[r²SCAN] TiSiGe (P2/c, No. 13), (0 0 1) face, 6.3 Å slab: near-Fermi-level density of states (DOS, window half-width ≈ 0.2 eV) = 0.449 states/eV per atom
[LDA+SOC] WCoPt (Imm2, No. 44), (0 1 0) face, 9.2 Å slab: near-Fermi-level density of states (DOS, window half-width ≈ 0.2 eV) = 1.205 states/eV per atom, largest on-site spin moment = 1.369 μ_B, largest single-atom μ_orb (magnitude) = 0.145 μ_B
[HSE06] NbGeAs (P4/nmm, No. 129), (1 0 0) face, 10.7 Å slab: near-Fermi-level density of states (DOS, window half-width ≈ 0.2 eV) = 0.361 states/eV per atom
[r2SCAN+SOC] Mg₂RhAl₃ (P6₃/mmc, No. 194), (101̄0) face, 13.6 Å slab: near-Fermi-level density of states (DOS, window half-width ≈ 0.2 eV) = 0.392 states/eV per atom
[PBEsol] fcc Pt: near-Fermi-level density of states (DOS, window half-width ≈ 0.2 eV) = 1.790 states/eV per atom, average Fermi velocity = 4.316 10⁵ m/s
[HSE06] Pd₈AuSn₆ (R3̄, No. 148), (101̄1) face, 12.4 Å slab: near-Fermi-level density of states (DOS, window half-width ≈ 0.2 eV) = 0.344 states/eV per atom
[HSE06] Ti6Ru5Ir (Immm), (001) surface, 19.4 Å film: near-Fermi-level density of states (DOS, window half-width ≈ 0.2 eV) = 0.381 states/eV per atom
[BEEF-vdW] Ti₄TaRu₃Al₂ (P4mm, No. 99), (1 1 0) face, 4.3 Å slab: near-Fermi-level density of states (DOS, window half-width ≈ 0.2 eV) = 0.910 states/eV per atom
[r²SCAN] Ag₅Al₄ (I4/mmm, No. 139), (1 0 0) face, 8.7 Å slab: near-Fermi-level density of states (DOS, window half-width ≈ 0.2 eV) = 0.300 states/eV per atom
[HSE06] Ti₂Cr₂C₃ (C2/m, No. 12), (1 1 0) face, 11.3 Å slab: near-Fermi-level density of states (DOS, window half-width ≈ 0.2 eV) = 0.353 states/eV per atom
[LDA] ScAu₃ (Pmmn, No. 59), (0 0 1) face, 5.0 Å slab (remark: doubtful): near-Fermi-level density of states (DOS, window half-width ≈ 0.2 eV) = 0.522 states/eV per atom
[r²SCAN] CeRuSi₃ (I4mm, No. 107): near-Fermi-level density of states (DOS, window half-width ≈ 0.2 eV) = 0.694 states/eV per atom